Computed values

reaction Pt(CH3)2(cod)* → Pt(cyclo[CH2CH2CHCHCH2CHCHCH])(CH3)2* + H* on Pt(111), cod: 1,5-cyclooctadiene by RPBE//rev-vdW-DF2 (remark: it probably has a faster way to split) => energy of the transition state relative to the gas-phase reactant 0.82 eV
Si₃H₈* → SiH₃SiHSiH₃* + H* on Si-terminated C54-TiSi₂(111) with 15.4 F/nm² preadsorbed, 1.36 nm² cell by r2SCAN+rVV10//rev-vdW-DF2 (remark: the same calculation in rev-vdW-DF2 missed its lab check on clean surfaces' barriers; the layer has a lower arrangement that the search missed; the surface itself rearranges; counts from the reactant's rearranged layer; the top may be too high, as its layer is in a higher form than the reactant's; may include a further rebuilding of the surface) => energy of the transition state relative to the gas-phase reactant 2.28 eV
reaction N2H4* → 2 NH2* on Mo(110) precovered with 1.1 PhMe per nm², 1.75 nm² cell by rev-vdW-DF2 (remark: this method missed its lab check on clean surfaces' barriers; any barrier to entering the layer is left out) => energy of the transition state relative to the gas-phase reactant -1.25 eV
elementary step CH₃CH₂OH* → CH₃CHOH* + H* on EtCp-covered Rh(111) (1.9 EtCp nm⁻²), 1.57 nm² cell by r2SCAN+rVV10//rev-vdW-DF2 (remark: the same calculation in rev-vdW-DF2 missed its lab check on clean surfaces' barriers; any barrier to entering the layer is left out; the slab's lower magnetic state isn't used) => energy of the transition state relative to the gas-phase reactant 0.02 eV
the reaction CH3CH2I* → CH3CHI* + H* on Ru(0001) precovered with 1.9 chd per nm², 1.59 nm² cell, chd: 1,3-cyclohexadiene by r2SCAN+rVV10//rev-vdW-DF2 (remark: the same calculation in rev-vdW-DF2 missed its lab check on clean surfaces' barriers; any barrier to entering the layer is left out; only an estimate, as no saddle converged; further bonds break past the saddle; the top lies below the separated reactants or products) => energy of the transition state relative to the gas-phase reactant -0.66 eV
H₂O₂* → OOH* + H* on Ir(111) with 1.9 hfac ligands per nm² preadsorbed, 1.61 nm² cell, hfac: hexafluoroacetylacetonate by r2SCAN+rVV10//rev-vdW-DF2 (remark: the same calculation in rev-vdW-DF2 missed its lab check on clean surfaces' barriers; the barrier may be far too high, as the path may not begin at the reactant's lowest pose; any barrier to entering the layer is left out; only an estimate, as no saddle converged; a reactant or product has no intact minimum; further bonds break past the saddle) => energy of the transition state relative to the gas-phase reactant -0.45 eV
reaction Al(C2H5)3* → Al(C2H5)2* + C2H5* on Al-terminated RuAl(100) precovered with 2.5 Me-amd per nm², 1.61 nm² cell, Me-amd: N,N'-dimethylacetamidinate by RPBE//rev-vdW-DF2 (remark: the layer rearranges into a higher form than its reference, and a lower one may exist) => energy of the transition state relative to the gas-phase reactant 2.84 eV
the reaction Al(CH3CH(CH2)CH3)2(iPr-amd)* → Al(CH3CH(CH2)CH3)(iPr-amd)* + CH3CH(CH2)CH3* on Al/Cu-terminated θ-CuAl2(101), iPr-amd: N,N'-diisopropylacetamidinate by RPBE//rev-vdW-DF2 => energy of the transition state relative to the gas-phase reactant 1.72 eV
elementary step NbI₅* → NbI₄* + I* on the I-precovered (5.2 per nm²) Si-terminated NbSi₂(10-12) surface, 1.53 nm² cell by rev-vdW-DF2 (remark: this method missed its lab check on clean surfaces' barriers; any barrier to entering the layer is left out; only an estimate, as no saddle converged) => energy of the transition state relative to the gas-phase reactant -1.00 eV
elementary step IrH(PF₃)₄* → IrH(PF₃)₃* + PF₃* on Si-terminated IrSi(011) (b < a < c setting) by RPBE//rev-vdW-DF2 => energy of the transition state relative to the gas-phase reactant 1.13 eV
reaction NiCp(NO)* → Ni(cyclo[CCHCHCHCH])(NO)* + H* on Al/Ni-terminated NiAl(110) precovered with 6.4 CH3 per nm², 0.94 nm² cell by RPBE//rev-vdW-DF2 (remark: the layer rearranges into a higher form than its reference, and a lower one may exist) => energy of the transition state relative to the gas-phase reactant 3.21 eV, energy of the transition state less that on the clean surface, both relative to the gas 1.91 eV
the reaction SiH2I2* → SiH2I* + I* on Si-terminated CoSi2(111) precovered with 3.6 CO per nm², 1.12 nm² cell by r2SCAN+rVV10//rev-vdW-DF2 (remark: the same calculation in rev-vdW-DF2 missed its lab check on clean surfaces' barriers; any barrier to entering the layer is left out) => energy of the transition state relative to the gas-phase reactant -0.13 eV
Ni(PF₃)₄* → Ni(PF₃)₃* + PF₃* over NiSi(111) terminated by Ni and Si, PF₃ precoverage 1.9 nm⁻², 1.54 nm² cell by RPBE//rev-vdW-DF2 => energy of the transition state relative to the gas-phase reactant 2.38 eV
the reaction Co(CH2CHCH2)(CO)3* → Co(CH2CHCH)(CO)3* + H* on Co/Si-terminated CoSi(100) precovered with 15.4 H per nm², 1.56 nm² cell by RPBE//rev-vdW-DF2 => energy of the transition state relative to the gas-phase reactant 1.83 eV, energy of the transition state less that on the clean surface, both relative to the gas 1.72 eV
WOCl₄(ads) → WCl₄(ads) + O(ads) on tetragonal WSi₂(112) (Si termination, O precoverage 12.1 nm⁻²), 1.24 nm² cell by RPBE//rev-vdW-DF2 (remark: the barrier may be far too high, as the path may not begin at the reactant's lowest pose; the surface itself rearranges; the layer rearranges into a higher form than its reference, and a lower one may exist; may include a further rebuilding of the surface) => energy of the transition state relative to the gas-phase reactant 3.10 eV
Si₂H₆ decomposition (Si₂H₆* → 2 SiH₃*) on Si-terminated tetragonal MoSi₂(112) predosed with 19.4 Mo per nm², 1.24 nm² cell by rev-vdW-DF2 (remark: this method missed its lab check on clean surfaces' barriers; the surface itself rearranges; the layer rearranges into a lower form than its reference; the path may rise further; only an estimate, as no saddle converged; further bonds break past the saddle) => energy of the transition state relative to the gas-phase reactant -3.13 eV
Al(C₂H₅)₃* → Al(C₂H₅)₂* + C₂H₅* over IrAl(110) terminated by Al and Ir, C₂H₅ precoverage 3.9 nm⁻², 1.02 nm² cell by r2SCAN+rVV10//rev-vdW-DF2 (remark: the same calculation in rev-vdW-DF2 missed its lab check on clean surfaces' barriers) => energy of the transition state relative to the gas-phase reactant -1.19 eV